DFT results

Q: What does ωB97M-V//ωB97X-D3(BJ) give for gaseous InCl2(hfac) (name: dichloro(hexafluoroacetylacetonato)indium)?
A: The C 2p share of the orbital emptied by vertical ionization is 56 %, the O 2p share of the orbital emptied by vertical ionization is 37 % and the root-mean-square radius of the orbital emptied by vertical ionization is 1.8 Å.